DFT results

Compound	Space group	Case	Functional	Remark	Result
ordered Mg0.125Zn0.875Se	No. 216	Cr_Zn center, an ordered alloy, on the 4b site with 4 Se neighbours at a mean 2.47 Å	DD-RSH-CAM	-	shortest Cr–Se separation, defect charge +1 2.43 Å; magnitude of the Cr displacement from its lattice site for defect charge +1 0.08 Å; shortest Cr–Se separation, defect charge 0 2.52 Å; magnitude of the Cr displacement from its lattice site for defect charge 0 0.02 Å; shortest Cr–Se separation, defect charge -1 2.57 Å; magnitude of the Cr displacement from its lattice site for defect charge -1 0.00 Å
antimonselite (antimony(III) selenide)	-	Cr_Sb center, on the 4c site with 5 Se neighbours at a mean 2.84 Å	r²SCAN+rVV10	this charge state isn't settled	shortest Cr–Se separation, defect charge 0 2.42 Å; magnitude of the Cr displacement from its lattice site for defect charge 0 0.41 Å; shortest Cr–Se separation, defect charge -1 2.60 Å; magnitude of the Cr displacement from its lattice site for defect charge -1 0.38 Å